Simulation summary

HSE run on RbSe3S (P-1) finished: computed E_gap = 0.48 eV
HSE run on Rb2TmTe3O12 (No. 166) (remark: 4f levels left out) finished: computed E_gap = 0.00 eV